## Nb4GaSnC2 (space group P-6m2, No. 187)
r2SCAN meta-GGA results
density: 8.00 g/cm³
energy above competing phases: 9 meV/atom
cohesive energy: 6.42 eV/atom
states at Fermi level: 0.45 per eV per atom

## Ga2AlTe3 (space group C2/m, No. 12)
r2SCAN meta-GGA results
formation energy: -0.46 eV/atom

## Pd3Te4 (space group C2/m, No. 12), (100) slab
RPBE results
adsorption energy of H by RPBE: 0.48 eV
adsorption energy of OOH by RPBE: 4.222 eV
adsorption energy of H less that of OOH by RPBE: -3.74 eV

## CsKSnBi (space group Pbcm, No. 57)
r2SCAN+rVV10 results
calculated band gap: 0.00 eV

## Y8HfTi3Sn4O28 (space group P2/m, No. 10), temperature: 300
PET-OMAD, anharmonic (SCPH), on a structure that the potential relaxed and DFT didn't results
lowest static frequency in the superlattice at 300 K by SCPH in a learned potential: -27 cm⁻¹
static frequency of the softest mode that doubles the cell at 300 K by SCPH in a learned potential: -21 cm⁻¹
static frequency of the lowest optical mode at Γ, if it's polar, at 300 K by SCPH in a learned potential: -27 cm⁻¹
anharmonicity σ, with zero-point motion, at 300 K by SCPH in a learned potential: 0.27
anharmonicity σ, without zero-point motion, at 300 K by SCPH in a learned potential: 0.28

## GdICl2 (space group C2/m)
r2SCAN+rVV10 results
volume: 35.2 Å³/atom

## Pd4Al (space group P213, No. 198)
r2SCAN+rVV10 results
formation energy: -0.51 eV/atom

## LiCoMnO4 (space group Imma, No. 74)
r2SCAN meta-GGA results
bulk modulus: 161 GPa

## dolomite-type SrSn(BO3)2
G₀W₀@r2SCAN (with r2SCAN's spin-orbit coupling added) results
calculated least direct gap by G0W0 with spin-orbit coupling: 7.45 eV
calculated excess of the least direct gap over the band gap by G0W0 with spin-orbit coupling: 0.52 eV

## CsAuTe2Se (space group C2/c, No. 15), (001) slab
the study of adsorption in HSE06+D4 (starting from r2SCAN+rVV10's structures) results
remark: at this coverage
adsorption energy of H by HSE06+D4: 0.56 eV

## ZnAu2O4 (space group I41/amd, No. 141)
DFT (PBEsol) results
density: 8.79 g/cm³
energy above competing phases: 99 meV/atom

## Mg2Cd3Se5 (space group I-4m2)
derived from a search for surface states (r2SCAN+rVV10) results
remark: may differ on a face or cut of like energy
share of the crystal's semilocal gap that the face keeps: 95 %

## KCuZnTe2 (space group I-4m2, No. 119)
r2SCAN meta-GGA results
volume: 27.3 Å³/atom

## YNiGe2 (space group Cmcm)
DFT (PBEsol) results
shear modulus: 47 GPa
Young's modulus: 124 GPa

## Zr4CN (space group I41md, No. 109), (310) slab
r2SCAN meta-GGA results
adsorption energy of whole H2 in r2SCAN: -0.30 eV

## Ga2Al4O8(O2) (space group Pnnm, No. 58)
G₀W₀@r2SCAN results
calculated excess of the least direct gap over the band gap by G0W0, before the exciton: 0.01 eV